We ran r2SCAN+U+rVV10 on NiCrF₆ (R3̄) and found that its calculated band gap E_g is 1.05 eV.